Simulation summary

Calculations on Ni$_3$Sn (P6$_3$/mmc, hexagonal) (under an applied pressure of 4 GPa) with LAK yield a density of states within about 0.2 eV of the Fermi level of 0.564 states/eV per atom.